{"formula": "3-atom Co nucleus on H-terminated Si(111) (1 H per top Si)", "case": "lowest-energy structure found, surface reactions included", "xc": "rev-vdW-DF2", "remark": "the same calculation in r2SCAN+rVV10 missed its lab check; an atom lies within the surface; includes the cost of raising sunken adatoms to the surface; it reacts with the surface, and a lower structure may well be missing", "energy gain per atom on clustering of isolated adatoms (positive if clustering is favorable) [eV]": 0.51}
{"formula": "cluster of 5 Sb atoms on the clean Ti termination of TiN(111)", "case": "lowest-lying isomer found, unreacted with the support", "xc": "r2SCAN+rVV10", "remark": "this method missed its lab check; a larger cell may hold a lower, longer shape; the slab's magnetism may be an artefact", "energy gain per atom on clustering of isolated adatoms (positive if clustering is favorable) [eV]": -0.06, "average energy per atom needed to remove all atoms of the cluster from the surface to vacuum as free atoms [eV]": 4.77, "fragmentation energy into adsorbed clusters of 3 and 2 atoms [eV]": -0.38}
{"formula": "indium cluster containing 5 atoms on alpha-cristobalite SiO2(101), single silanol density 4.9 per nm²", "case": "lowest-lying isomer found, unreacted with the support", "xc": "r2SCAN+rVV10", "remark": "this method missed its lab check", "energy gain per atom on clustering of isolated adatoms (positive if clustering is favorable) [eV]": 0.93, "average energy per atom needed to remove all atoms of the cluster from the surface to vacuum as free atoms [eV]": 1.62, "fragmentation energy into adsorbed clusters of 3 and 2 atoms [eV]": 2.11}